DFT results

Compound	Symmetry	Case	Method	Remark	Formation energy [eV]
triclinic Pb6SSe4Te	P1	neutral lead self-interstitial, 36-atom cell, from the pure elements	PBEsol	doubtful: it relaxed to a cell whose proportions differ from the given one's by over 8%	2.2
triclinic Cs2Se2O5	P1	neutral oxygen monovacancy (site 4 of 5), 27-atom cell, from the pure elements	PBEsol	-	2.4
Sr2AuZn4Sn3	P-4m2	neutral Zn vacancy (site 3 of 3), 30-atom cell, from the pure elements	HSE06	doubtful: it includes the strain energy of another functional's geometry	0.5
ordered SnS1.5Te0.5	-	neutral sulfur monovacancy (site 1 of 2) in a sheet, 36-atom cell, from the pure elements	PBEsol	-	1.4
orthorhombic ordered Al2Ge0.5Si0.5O5	Amm2	neutral interstitial hydrogen atom, 48-atom cell, from the pure elements	r²SCAN	-	2.8
hexagonal Hf6RuGa2	P-62m	neutral hafnium monovacancy (14-fold site), 27-atom cell, from the pure elements	r²SCAN	-	2.7
zircon-type ScAsO4	-	neutral arsenic monovacancy, 36-atom cell, from the pure elements	WC	doubtful: it includes the strain energy of another functional's geometry	6.8
gamma-K2CO3	-	neutral oxygen monovacancy (site 3 of 3), 24-atom cell, from the pure elements	PBEsol	-	4.8
RbKSe5	Cm	neutral H interstitial, 28-atom cell, from the pure elements	PBEsol	-	0.6
tetragonal ScRhAu2	P4/mmm	neutral scandium monovacancy, 32-atom cell, from the pure elements	r²SCAN	-	3.9
CrSnO2	R-3m	neutral Sn vacancy, 28-atom cell, from the pure elements	MS-PBEl	doubtful: it includes the strain energy of another functional's geometry	0.1
monoclinic Pt5Ni3Si8	Pm	neutral silicon monovacancy (site 7 of 8), 32-atom cell, from the pure elements	PBEsol	-	1.6
Pt4S2Se3Te3	P1	neutral Te-on-Pt antisite (next to 2 S and 4 Te), 24-atom cell, from the pure elements	vdW-DF3-opt2	doubtful: it includes the strain energy of another functional's geometry	1.6
orthorhombic Rh3CuAl4	Pmmm	neutral copper monovacancy, 32-atom cell, from the pure elements	PET-OMAD-S (machine-learned potential)	-	0.4
tetragonal Hf2PdNi3Al2	P-4m2	neutral aluminum antisite on the hafnium site, 32-atom cell, from the pure elements	LDA	doubtful: it includes the strain energy of another functional's geometry	0.7
monoclinic Cu6Zn6In	C2/m	neutral zinc monovacancy (site 1 of 3), 26-atom cell, from the pure elements	HSE06	doubtful: it includes the strain energy of another functional's geometry	0.8
TaCuGe2	P4/nmm	neutral Ge vacancy (next to 4 Cu and 4 Ta), 32-atom cell, from the pure elements	SG4	doubtful: it includes the strain energy of another functional's geometry	2.2
rhombohedral Ag2Cu2Al3	R3m	neutral aluminum monovacancy (next to 6 Al and 6 Cu), 28-atom cell, from the pure elements	PET-OMat-S (machine-learned potential)	-	1.5
cubic LiCu3TiTe4	P-43m	neutral tellurium monovacancy, 36-atom cell, from the pure elements	PBEsol	-	3.5
rhombohedral BaPt2CuGa4	R-3m	neutral barium monovacancy, 32-atom cell, from the pure elements	r²SCAN	-	2.7
Pd6Ag2Ge	P-62m	neutral Ge-on-Ag antisite, 27-atom cell, from the pure elements	HSE06	doubtful: it includes the strain energy of another functional's geometry	-1.5
monoclinic CsKSe5	Cm	neutral cesium monovacancy, 28-atom cell, from the pure elements	r²SCAN	-	3.1
In3Sn	P4/mmm	neutral Sn vacancy, 32-atom cell, In-rich	PET-MAD-S 1.6 (machine-learned potential)	-	0.2
YAgCuIn	F-43m	neutral Cu-on-Ag antisite, 32-atom cell, from the pure elements	PET-OMat-S (machine-learned potential)	-	0.0